Calculated properties

## gas-phase reaction Al(CH3CH(CH3)O)(CH3)2 + Si(NH2)(OSiH3)3 → Al(NHSi(OSiH3)3)(CH3)2 + CH3CH(CH3)OH, second reactant: a molecular model of an amino group on oxide; surface modeled: silicon oxynitride
ωB97X-D3(BJ) results
H-O bond length in the second product (bond formed by the reaction): 0.96 Å
Mayer bond index for the H-O bond formed in the second product: 0.98

## MoH2(cyclo[CCHCHCHCH])Cp adsorbed on Si-terminated Mo3Si(110)
rev-vdW-DF2 results
net charge of the adsorbed species by Bader analysis: -0.85 e
adsorbate-induced work function change, one adsorbate per 2.03 nm²: -0.49 eV
harmonic ν_max of the adsorbate: 3159 cm⁻¹

## H diffusion into the Si-terminated (112) surface of tetragonal WSi2, the most weakly bound atom of an adsorbed layer of 9.7 H atoms/nm² (8 per cell), with the others left on the surface, from its most stable site on the surface to that up to 2.15 Å deep, no tunneling
r2SCAN+rVV10 + harmonic transition-state theory on rescaled rev-vdW-DF2 geometries and vibrations results
remark: not checked against measurements
rate constant at 200 °C expressed as log₁₀(k/s⁻¹): -5.9
rate constant at 300 °C expressed as log₁₀(k/s⁻¹): -2.6
rate constant at 400 °C expressed as log₁₀(k/s⁻¹): -0.3

## amorphous 1:1:2 indium-gallium-zinc oxide, In atom (neighbours O at 2.13, 2.16, 2.18 and 2.24 Å; nearest metal Zn at 3.23 Å; 1.96 Å from the defect) with the most spin in its sphere at an O vacancy (charge +1; the missing O was bonded to 2 In and 2 Zn; nearest metals Zn at 1.9 Å, In at 2.0 Å, In at 2.5 Å, Zn at 3.0 Å and Ga at 3.4 Å)
LAK on r2SCAN geometries results
remark: not checked against measurements; a learned potential made the glass; the isotropic part lacks core polarization; this form is never the stable one in HSE06
¹¹⁵In Fermi contact hyperfine coupling: 3046 MHz
smallest-magnitude eigenvalue of the In-115 hyperfine matrix: 2959 MHz
¹¹⁵In HFCC (intermediate-magnitude principal component): 2963 MHz
principal hyperfine parameter Aii of ¹¹⁵In (largest in magnitude): 3216 MHz

## H/Ge(100)-(2×1) at 1 ML coverage (one H on each dimerized Ge), band of the Hf-N stretch of N bonded to two C and Hf (mixed with the rock of CH3 bonded to N; the lower in wavenumber of 2 such; one mode per cell) at the reacting site after the step Ge-H* + Hf(NEtMe)4 → Ge-Hf(NEtMe)3* + HNEtMe, supercell cross-section 1.3 nm²
GGA-PBEsol results
remark: the product may have lower forms
average length of the bonds undergoing the stretching vibration: 2.006 Å

## R3m-phase InGaZnO4 doped on the Ga site at Ti/(Ti + Ga) = 25 at.% (3.1×10²¹ Ti atoms/cm³), crystalline, Ga and Zn in distinct layers, ordered neutral dopants, lattice constants fixed at pristine r2SCAN values, SOC neglected
LAK on r2SCAN geometries results
remark: not checked against measurements; dopant states pin the Fermi level, so the carrier count is an estimate
mean energy of the second-lowest majority-spin Ti d level in the conduction band (above the valence band edge): 4.07 eV
bottom of the second-lowest majority-spin Ti d level in the conduction band (above the valence band edge): 3.70 eV
top of the second-lowest majority-spin Ti d level in the conduction band (above the valence band edge): 4.67 eV
filling of the second-lowest majority-spin Ti d level in the conduction band: 2 %
share on Ti of the second-lowest majority-spin Ti d level in the conduction band: 77 %

## amorphous SiO2 film surface with an areal OH density of 4.1/nm², tricarbonyl(cycloheptatriene)molybdenum adsorbed on a full inhibitor layer of butylphosphonic acid (bound by BuPO3H2 + OH* → PC4H10O3* + H2O; 3.4 per nm²), less one molecule per cell,, simulation cell cross-section 1.45 nm²
HSE06-D3(BJ)//r2SCAN+rVV10 results
remark: not checked against measurements; one patch of a glass that a learned potential made; the slab has a lower form
adsorption energy for molecular (undissociated) adsorption, negative if favorable: -0.71 eV

## Ru(0001) surface reaction CpH_ads → Cp_ads + H_ads
RPBE//rev-vdW-DF2 results
remark: not checked against measurements
ΔrE for separately adsorbed species: -0.59 eV

## Si–N bond cleavage by aqueous OH⁻ in the silicon nitride cluster model Si(NH2)3-N(SiH3)2, 1 M etchant, 3 more waters treated explicitly, associative channel
PBE0-D3(BJ)/SMD//B3LYP-D4 results
remark: this method missed its lab check; the change with temperature is unreliable; ωB97M-V's Si-N barriers are far below those from measured etch rates
log10 of the pseudo-first-order Eyring rate constant per bond in s⁻¹ at 80 °C and 1 mol/L etchant: 1.7

## gas-phase dissociative ionization e⁻ + TaCl3(NEtMe) → TaCl3⁺ + NEtMe + 2 e⁻
ωB97M-V//ωB97X-D3(BJ) results
remark: not checked against measurements
thermochemical threshold at 0 K: 11.42 eV

## diamond (C), Cd_C, most stable geometry for each charge state
DD-r2SCAN results
Ω_rel at q = 0: 15.1 Å^3
dE_f/dε for biaxial strain in the (001) plane, tension positive, q = 0: -789 meV/%
rate of change of the formation energy with uniaxial-stress tensile strain along [110], q = 0, lowest value over orientations: -436 meV/%
strain derivative of the defect formation energy for uniaxial stress along [110] (tensile strain positive), charge state 0, maximum over defect orientations: -346 meV/%

## amorphous In-Ga-Zn oxide (In:Ga:Zn = 2:1:2), In atom (bonded to 5 O; 3.78 Å from the defect) at interstitial H (charge +1; as a hydroxyl; nearest metals In at 2.5 Å, In at 2.7 Å, In at 2.8 Å, Zn at 2.8 Å and In at 2.9 Å)
LAK on r2SCAN geometries results
remark: such values missed their lab check, which had only other elements; a learned potential made the glass; includes a lasting rearrangement of the glass; the sign means little, as η is near 1
C_Q (e²qQ/h) of ¹¹⁵In: 222 MHz

## ZnInGaO4 in No. 160, F_i, modeled as ordered, 1 x 10^20 defects per cm^3 of charge -1, ignoring phonon scattering by free carriers, mean over all directions
PBEsol (partly with r2SCAN force constants) + T-matrix and Boltzmann transport results
remark: the same calculation in r2SCAN missed its lab check on dopants that give free carriers; the defect's scattering is probably a little low; the real, disordered material conducts heat much less well
κ_lat at 300 K with boundary scattering (L = 20 nm): 4.79 W/m·K
κ_lat at 300 K with boundary scattering (L = 100 nm): 8.21 W/m·K
κ_lat at 300 K with boundary scattering (L = 1000 nm): 13.8 W/m·K

## a-Ga2O3:O_i, at a site where it rests at charge 0 as a peroxide ion, with O bonded to Ga at 1.93 Å, Ga at 1.95 Å, and O bonded to Ga at 1.93 Å
DD-PBE0 results
remark: a learned potential made the glass; not checked against measurements, and a related check on crystals missed; a single hole may be bound too weakly; one site in one model
effective U of the defect: -0.40 eV

## 2H-AlN, Sn_Al, using elemental reference phases for the atomic chemical potentials
rev-vdW-DF2 with HSE06 band edges results
remark: not checked against measurements
defect formation energy at mid-gap: 4.30 eV
lowest-formation-energy charge state at midgap: 1 e

## Na and Al co-doped wurtzite ZnO (16.7% and 16.7% of cation sites, respectively), stress-free, Zn32Na8Al8O48 SQS supercell, one configuration, monodomain
GGA-PBEsol results
remark: not checked against measurements; the gap is narrow, which makes responses unsure
33 component of the piezoelectric stress tensor e: 1.09 C/m2
31 component of the piezoelectric stress tensor e: -0.51 C/m2
15 component of the piezoelectric stress tensor e: -0.42 C/m2
e31,f: -1.09 C/m2